| formula | space group | case | theory | remark | result |
|---|---|---|---|---|---|
| CaPb2Br6 | - | Te substituting for Br (next to 3 Pb) in a sheet, 1 in 18 | DFT-HSE06 | - | cell parameter a 4.417 Å; lattice constant b 22.95 Å; thickness t measured between outermost atomic centres 3.597 Å; mean distance between the dopant and its 3 nearest neighbours 3.164 Å; relative variation of the area per atom -0.100 % |
| Ag3AsS4 | I-42m, tetragonal | Se substituting for S, 1 in every 32 substituted | DFT (LDA) | - | calculated largest energy gap near the Fermi level 0.238 eV; calculated E_LUMO − E_HOMO 0.238 eV |
| Co5Pd intermetallic | P-3m1, trigonal | - | PBEsol+SOC | - | near-Fermi-level density of states (DOS, window half-width ≈ 0.4 eV) 0.979 states/eV per atom; highest spin magnetic moment among all atomic sites 1.771 μ_B; largest magnitude of the atomic orbital moment μL 0.086 μ_B |
| lanthanum platinum silicide (LaPtSi2) | Cmcm, orthorhombic | neutral vacancy on the La sublattice, 32-atom simulation cell, with respect to the elemental phases | DFT (LDA) | doubtful: it includes the strain energy of another functional's geometry | E_form 5.09 eV |
| lithium lanthanum silver phosphide (LiLaAg2P2) | P-3m1, trigonal | - | DFT-PBEsol | doubtful: the gap is so narrow that the bands may be crossed or inverted | calculated minimum direct energy gap 0.778 eV |
| Nb4AsP3 | Cm, monoclinic | Te substituting for As (site 1 of 2), 1 in every 4 substituted | DFT-PBEsol | doubtful: the average over energy may be far from the value at the Fermi level itself, and can even change the other way | near-Fermi-level density of states (DOS, window half-width ≈ 0.4 eV) 0.286 states/eV per atom |
| orthorhombic perovskite YScO3 | - | Au substituting for Sc, 1 in every 8 substituted | DFT-PBEsol | - | total spin moment ms of the cell 2 μ_B; highest spin magnetic moment among all atomic sites 0.850 μ_B |
| SrPbHf2O6 | Cm | - | SCAN | doubtful: it includes the strain energy of another functional's geometry | ΔH_mix relative to PbHfO3 (Ima2) and SrHfO3 (Ima2) 4.471 meV/atom |
| Ti6CBi2 | I4/mmm | (101) surface, 4.8 Å film | DFT-PBEsol | - | ⟨dNN⟩ 2.267 Å; separation of the film's two opposite outermost atomic planes 3.301 Å; shortest interatomic distance 2.051 Å |
| Si3C | P-3m1, trigonal | neutral vacancy on the Si sublattice (next to 4 Si), 32 atoms per supercell | PBEsol+D3(BJ) | - | near-Fermi-level density of states (DOS, window half-width ≈ 0.4 eV) 0.200 states/eV per atom |
| Y2Rh2Au intermetallic | P4/mbm, tetragonal | - | DFT-HSE06 | doubtful: it includes the strain energy of another functional's geometry | ΔEf -0.94 eV per atom |
| CdZn6S7 | R3m | - | DFT-r2SCAN | - | cell parameter a 3.850 Å; lattice parameter c 66.51 Å |